Simulation summary

At the GGA-PBE level, VTiGe4 in F222, No. 22 shows an electronic density of states near the Fermi level (within about 0.2 eV) of 0.460 states/eV per atom.